DFT results

Crystal, Case, Theory, Remark, Result
"regular Si–Si bond carrying 2 additional Cl atoms, near the SiO2/Si(001) interface (structural model 2)", "located in Si, interface 1 at a distance of 1.9 Å", HISS, one site in one model; one charge is only metastable; the defect moves or rebonds away from this site; its depth differs with its charge; the same calculation in HSE06 missed its lab check, transition level above valence band of Si (0/-1) 1.94 eV; transition level above valence band of Si (0/-2) 1.91 eV; transition level above valence band of Si (-1/-2) 1.88 eV
O vacancy near the interface of HfO2/SiO2 on Si(001) (model 2), "2.0 Å from the second SiO2/HfO2 interface, numbered 3, into amorphous HfO2, 3 Hf bonded", TASK, one site in one model; one charge is only metastable; the defect moves or rebonds away from this site; a nearby site is lower; a lower state of another sort isn't counted; a lower structure may be missing; the same calculation in HSE06 missed its lab check, transition level above valence band of Si (+2/+1) 2.92 eV